First-principles data

Q: What does HISS+SOC give for the CdSe2TeZn2 (11-20) surface (P3m1) (6.3 Å film)?
A: The electron affinity (EA) is 3.45 eV.

Task: estimate the DFT (PBEsol) result for the LaSe2 (100) surface (Immm) (4.3 Å film).
Answer: electron affinity (EA) 3.47 eV

Q: What does TASK give for the (110) surface of KAgC2 (P4/mmm) (6.0 Å film)?
A: The electron affinity (EA) is 1.20 eV.

Q: What does DFT (PBEsol) give for the CScTeY (11-20) surface (P6_3mc) (9.2 Å film)?
A: The electron affinity (EA) is 3.97 eV.

Task: estimate the HSE06 hybrid DFT result for the MnO8Sb2V (010) surface (Cmmm) (9.8 Å film) (remark: doubtful).
Answer: electron affinity (EA) 5.36 eV

Q: What does HISS give for the Ag2BaSe2SiTe2 (100) surface (C2) (3.7 Å film)?
A: The electron affinity (EA) is 3.30 eV.

Q: What does DFT (PBEsol) give for the (010) surface of GaAlPSb (Cm) (10.2 Å film)?
A: The electron affinity (EA) is 4.05 eV.

Q: What does r2SCAN meta-GGA give for the perovskite CoF3Na (100) surface (5.6 Å film) (remark: not the ground state)?
A: The electron affinity (EA) is 3.46 eV.

Q: What does DFT-LDA give for a neutral Se vacancy (next to 3 Sb) in a sheet of InSbSSe2 (35-atom cell) (remark: doubtful)?
A: The electron affinity (EA) is 4.69 eV.

Task: estimate the r2SCAN meta-GGA result for the CuOSSc (100) surface (P4/nmm) (12.6 Å film).
Answer: electron affinity (EA) 2.91 eV

Task: estimate the DFT-LDA result for the (11-20) surface of SrCa2Te3 (P-3m1) (13.6 Å film).
Answer: electron affinity (EA) 2.62 eV

Q: What does HSE06 hybrid DFT give for the O8U3 (100) surface (Cmmm) (3.5 Å film) (remark: doubtful)?
A: The electron affinity (EA) is 4.70 eV.